cotunnite-type CaH2 (space group Pnma), (010) surface, 7.1 Å film | DFT (PBEsol) | surface formation energy: 0.75 J/m²
MoSi2-type Ti2Zn, (001) facet, 10.7 Å film | DFT (PBEsol) | surface formation energy: 2.51 J/m²
GaAlSb2 (space group Cm), (010) surface, 8.4 Å film | DFT (r2SCAN) (remark: doubtful: it includes the strain energy of another functional's geometry) | surface formation energy: 0.44 J/m²
CdZn2Se3 (space group Imm2, orthorhombic), (010) facet, 18.7 Å film | MACE-MPA-0 (machine-learned potential) | surface formation energy: 0.31 J/m²
IrMoO5 (space group Amm2), (010) surface, 9.9 Å film | DFT (PBE) | surface formation energy: 0.62 J/m²
In2Al3Sb5 (space group R3m), (11-20) surface, 4.5 Å film | DFT (PBE) | surface formation energy: 0.36 J/m²
monoclinic zirconia (space group P2_1/c, monoclinic), (001) facet, 5.2 Å film | DFT (PBE) (remark: doubtful: it includes the strain energy of another functional's geometry) | surface formation energy: 1.04 J/m²; vs measured: ZrO2 (monoclinic, P21/c): mean surface energy 1.9 J/m² (surface enthalpy, derived from calorimetric data)
Pd2TeS3 (space group P2_1, monoclinic), (001) facet, 18.6 Å film | optB88-vdW (remark: doubtful: it includes the strain energy of another functional's geometry) | surface formation energy: 0.02 J/m²
V2HfTa2C5 (space group Immm), (010) surface, 6.6 Å film | DFT (r2SCAN) (remark: doubtful: it includes the strain energy of another functional's geometry) | surface formation energy: 1.39 J/m²
AgBiS (space group Pnma, orthorhombic), (010) facet, 6.6 Å film | PET-MAD-S 1.6 (machine-learned potential) | surface formation energy: 0.27 J/m²
L12 HfIr3, (111) facet, 9.1 Å film | DFT (r2SCAN) (remark: doubtful: it includes the strain energy of another functional's geometry) | surface formation energy: 2.69 J/m²
B33 ZrNi (space group Cmcm), (001) surface, 4.0 Å film | DFT (r2SCAN) (remark: doubtful: it includes the strain energy of another functional's geometry) | surface formation energy: 1.96 J/m²